DFT results

Si3N4-covered Si(001), N dangling bond (backed by two Si) with added H (charge +2; 0.1 Å into the amorphous Si3N4 from the interface; nearest its centre are H at 0.5 Å, N at 0.5 Å and Si at 1.9 Å) in a stack by PBEsol on HSE06 geometries (remark: atoms' shifts narrowly missed their lab check; one small model of the interface; includes a wider rearrangement of the stack) -> initial-state N 1s binding-energy shift caused by the defect (one atom 0.5 Å from the defect's centre) 0.68 eV, initial-state Si 2p binding-energy shift caused by the defect (one atom 1.9 Å from the defect's centre) 0.31 eV, initial-state Si 2p binding-energy shift caused by the defect (one atom 2.0 Å from the defect's centre) 0.63 eV, initial-state N 1s binding-energy shift caused by the defect (one atom 2.7 Å from the defect's centre) 0.06 eV, initial-state N 1s binding-energy shift caused by the defect (one atom 2.9 Å from the defect's centre) 0.25 eV, initial-state N 1s binding-energy shift caused by the defect (one atom 3.1 Å from the defect's centre) 0.72 eV